r²SCAN predicts that InC [P6₃/mmc, #194] has a density of states within about 0.2 eV of the Fermi energy of 0.426 states/eV per atom and a mean magnitude of the group velocity on the Fermi surface of 6.330 10⁵ m/s. PBEsol predicts that the (110) surface of HfZrNbN3 [I4mm] (8.9 Å film) has a density of states within about 0.2 eV of the Fermi energy of 0.354 states/eV per atom. optB88-vdW gives a (11-20) slab of WC-type CrC (6.7 Å film) (remark: doubtful) a density of states within about 0.2 eV of the Fermi energy of 0.643 states/eV per atom. PBEsol predicts that fluorite-type NiSi₂ has a density of states within about 0.2 eV of the Fermi energy of 0.295 states/eV per atom and a mean magnitude of the group velocity on the Fermi surface of 6.633 10⁵ m/s. PBE predicts that a (010) slab of TaVO₄ [Cmmm, #65] (13.5 Å film) has a density of states within about 0.2 eV of the Fermi energy of 0.541 states/eV per atom, a spin polarisation near the Fermi level of 98.30 % and a largest atomic spin magnetic moment of 1.776 μB. r2SCAN+rVV10 gives a (100) slab of Hf₃ZrN₄ [Imm2, #44] (7.9 Å film) a density of states within about 0.2 eV of the Fermi energy of 0.535 states/eV per atom. PBE gives a (100) slab of PbRuO₄ [P-42₁m, #113] (7.1 Å film) a density of states within about 0.2 eV of the Fermi energy of 0.477 states/eV per atom. PBEsol predicts that a (001) slab of cubic ZrN (4.6 Å film) has a density of states within about 0.2 eV of the Fermi energy of 0.452 states/eV per atom. r2SCAN+rVV10 predicts that Hf2Ta3C5 [I4/mmm] has a density of states within about 0.2 eV of the Fermi energy of 0.265 states/eV per atom. optB88-vdW predicts that a (001) slab of ZrTi₄N₅ [Immm, #71] (7.6 Å film) has a density of states within about 0.2 eV of the Fermi energy of 0.560 states/eV per atom. r²SCAN predicts that WMo₅ [C2/m, #12] has a density of states within about 0.2 eV of the Fermi energy of 0.523 states/eV per atom. PBEsol gives RuNiGeSi [P2₁, #4] (remark: doubtful) a density of states within about 0.2 eV of the Fermi energy of 0.170 states/eV per atom.